First-principles data

## bare (100) face of Si with tilted dimers in p(2×2) periodicity, one impact of a neutral 5 eV Cl atom, incident along the normal, on a line that passes 1.79 Å from Si at the top and 0.84 Å from Si 1.4 Å below the top, slab at 0 K
DFT-r2SCAN results
remark: not checked against measurements; one trajectory, not a mean
lasting energy change (of the relaxed slab holding the Cl and whatever left it, at rest, over the untouched slab and the free projectile): -3.92 eV